With spin-polarized r²SCAN+rVV10 on geometries relaxed without spin, we obtain for a polar Pca2_1 ZrO<sub>2</sub>(001) slab between the Ti faces of two TiN(111) electrodes shorted together (8 cation planes thick, rock-salt TiN strained to fit the film, abrupt single-domain model, polarization counted from cubic fluorite, with 1/2 F added for each outermost cation at its top interface) (remark: not checked against measurements) an excess energy of the P↑ state over the P↓ state of -0.17 J/m^2.